Computed values

* MoAl2As2S2 (R3m): DFT-HSE06 theoretical E_g 1.29 eV
* Sc2Mg3Ga2B8 (P-3m1): DFT-r2SCAN volume per atom 11.6 Å^3/atom
* LiMg8Cu8Sn4Ge4 (F-43m): r²SCAN+rVV10 minimum plasma energy over polarizations 5.95 eV, plasma frequency anisotropy ω_p,mid/ω_p,max along the principal axes 1, integrated solar absorptance A_sol of an optically flat surface 34 %
* La3CuNi2O9 (P-3c1): DFT-r2SCAN K_0 181 GPa
* NaCl-type DySb: r²SCAN+rVV10 ρ 8.06 g/cm³, energy relative to the most stable decomposition products -293 meV per atom, density of states at the Fermi level 0.11 per eV per atom
* Tl2NbS2 (P6_3/mmc): vdW-DF-cx ρ 8.19 g/cm³, energy relative to the most stable decomposition products 30 meV per atom, density of states at the Fermi level 0.38 per eV per atom
* BiScO4 (I-4m2): G0W0@r²SCAN (with r²SCAN's spin-orbit coupling added) minimum vertical band gap from one-shot GW with spin-orbit coupling 3.39 eV, theoretical minimum direct gap minus fundamental gap from G0W0 with spin-orbit coupling 0.35 eV
* TlTe3 (Im-3m), (110) surface plane: r²SCAN+rVV10 E_surf 0.24 J m⁻²
* AgAuO3 (C2): r²SCAN+rVV10 ρ 9.27 g/cm³, energy relative to the most stable decomposition products 70 meV per atom, cohesive energy (E_coh) 3.24 eV atom⁻¹
* akimotoite (MgSiO3) (R-3): DFT-r2SCAN formation energy -2.96 eV atom⁻¹; vs measured: formation enthalpy -1486.6 kJ/mol (ilmenite, 298 K)
* LuMgAu2Sn2 (P-4m2), (113) surface plane: DFT-r2SCAN WF 4.18 eV
* Sc2MgZrB4N2 (R-3m): DFT-r2SCAN ρ 4.34 g/cm³, energy relative to the most stable decomposition products 83 meV per atom, cohesive energy (E_coh) 6.17 eV atom⁻¹, density of states at the Fermi level 0.08 per eV per atom
* Hf4Al4C7 (P-3m1): DFT-r2SCAN volume per atom 12.0 Å^3/atom
* La3ThSi8 (P-4m2): DFT-r2SCAN shear modulus 37 GPa, elastic modulus 98 GPa
* Ag2GeTe3 (Cc), (001) surface: r²SCAN+rVV10 (remark: may be polar) E_surf 0.41 J m⁻²
* BeCO3 (P4_122), temperature: 300, grain: 20: DFT-r2SCAN c-axis κ_lat at 300 K from first-principles Boltzmann transport (r²SCAN) 2.69 W m⁻¹ K⁻¹